DFT results

When the product adduct of Si(NH2)(OCH3)2(CH2CH2CH3) and Si(NH2)3(OCH3) resulting from the gas-phase reaction between Si(OCH3)3(CH2CH2CH3) and Si(NH2)4 (singlet; second reactant: a molecular model of an amino group; surface modeled: silicon nitride) is calculated with ωB97X-D3(BJ), the d(Si–O) for the bond broken by the reaction is 3.47 Å, the Si-O Mayer bond order (bond broken by the reaction) is 0.00, the d(Si–N) for the bond broken by the reaction is 3.77 Å, the Si-N Mayer bond order (bond broken by the reaction) is 0.00, the silicon–nitrogen distance for the bond that the reaction forms is 1.71 Å and the Mayer bond order (MBO) of the Si–N bond created during the reaction is 1.26.
When the second transition state in the aqueous cleavage of the Si-O bond of Si(OH)3-OB(OH)2 (a cluster model of borosilicate glass) by HF with H3O⁺ (3 further explicit waters, etchant at 1 mol/L, its parts already together, associative path; at this point: Si-O breaks and 2 H transfers) is calculated with B3LYP-D4/C-PCM, the Si–O distance to the leaving group is 1.886 Å and the imaginary frequency magnitude is 577 1/cm.
When the second intermediate in the aqueous cleavage of the Si-O bond of Si(OSiH3)2(CH3)-OSiH3 (a cluster model of a low-k organosilicate) by HF with H3PO4 (3 further explicit waters, etchant at 1 mol/L, its parts already together, associative path; at this point: adduct) is calculated with B3LYP-D4/C-PCM, the Si–O distance to the leaving group is 2.059 Å, the new Si–F bond length is 1.699 Å and the angle of the new bond relative to the bond to the leaving group is 175 degrees.
When the first intermediate in the aqueous cleavage of the Si-O bond of SiF3-OSi(CH3)3 (a cluster model of a silylated oxide or low-k film) by HF2⁻ (3 further explicit waters, etchant at 1 mol/L, associative path; at this point: adduct) is calculated with B3LYP-D4/C-PCM, the Si–O distance to the leaving group is 1.645 Å.
When the first transition state in the aqueous cleavage of the Si-O bond of Si(OH)F2-OSiH3 (a cluster model of SiO2) by NH2OH (by its O) (3 further explicit waters, etchant at 1 mol/L, associative path; at this point: Si-O forms) is calculated with B3LYP-D4/C-PCM, the Si–O distance to the leaving group is 1.624 Å, the imaginary frequency magnitude is 154 1/cm, the internuclear distance of the nascent Si–O bond is 2.288 Å and the angle between the forming bond and the leaving-group bond is 84 degrees.
When the first intermediate in the aqueous cleavage of the Si-O bond of Si(OSiH3)2(NH2)-OSiH3 (a cluster model of silicon oxynitride) by H3PO4 (3 further explicit waters, etchant at 1 mol/L, associative path; at this point: adduct) is calculated with B3LYP-D4/C-PCM, the Si–O distance to the leaving group is 1.650 Å.
When the first transition state for Si–O bond cleavage in Si(OSiH3)(OH)2-OSiH3 (SiO2 cluster model) by NH3 in water (3 further explicit waters, etchant at 1 mol/L, associative path; at this point: Si-N forms) is calculated with B3LYP-D4/C-PCM, the Si–O distance to the leaving group is 1.667 Å, the imaginary frequency magnitude is 145 1/cm, the internuclear distance of the nascent Si–N bond is 2.517 Å and the angle between the forming bond and the leaving-group bond is 178 degrees.
We ran B3LYP-D4/C-PCM on the intermediate in the aqueous cleavage of the Si-O bond of Si(OSi(OH)3)(OH)2-OSi(OH)3 (a cluster model of SiO2) by H3PO4 (3 further explicit waters, etchant at 1 mol/L, associative path; at this point: adduct) and found that its Si–O distance to the leaving group is 1.649 Å.
When the third transition state in the aqueous cleavage of the Si-O bond of Si(NH2)3-OSiH3 (a cluster model of silicon oxynitride) by acid hydrolysis with H3O⁺ (3 further explicit waters, etchant at 1 mol/L, associative path; at this point: Si-O forms and 2 H transfers) is calculated with B3LYP-D4/C-PCM, the Si–O distance to the leaving group is 1.704 Å, the imaginary frequency magnitude is 1057 1/cm, the internuclear distance of the nascent Si–O bond is 1.977 Å and the angle between the forming bond and the leaving-group bond is 179 degrees.
When the first transition state in the aqueous cleavage of the Si-O bond of Si(OH)2(O⁻)-OSiH3 (a cluster model of SiO2 in an alkali) by F⁻ (3 further explicit waters, etchant at 1 mol/L, associative path; at this point: Si-F forms) is calculated with B3LYP-D4/C-PCM (remark: continuum solvation is poor at so high a charge), the Si–O distance to the leaving group is 1.731 Å, the imaginary frequency magnitude is 177 1/cm, the internuclear distance of the nascent Si–F bond is 2.078 Å and the angle between the forming bond and the leaving-group bond is 168 degrees.
We ran B3LYP-D4/C-PCM on the second transition state in the aqueous cleavage of the Si-O bond of Si(OH)3-OSn(OH)3 (a cluster model of a silicate of Sn) by F⁻ (3 further explicit waters, etchant at 1 mol/L, associative path; at this point: 2 H transfers) and found that its Si–O distance to the leaving group is 1.733 Å and its imaginary frequency magnitude is 1193 1/cm.
We ran B3LYP-D4/C-PCM on the first transition state in the aqueous cleavage of the Si-O bond of Si(CH3)3-OSi(OH)3 (a cluster model of a silylated oxide or low-k film) by HF2⁻ (3 further explicit waters, etchant at 1 mol/L, associative path; at this point: Si-F forms and 2 H transfers) and found that its Si–O distance to the leaving group is 1.799 Å, its imaginary frequency magnitude is 91 1/cm, its internuclear distance of the nascent Si–F bond is 2.128 Å and its angle between the forming bond and the leaving-group bond is 172 degrees.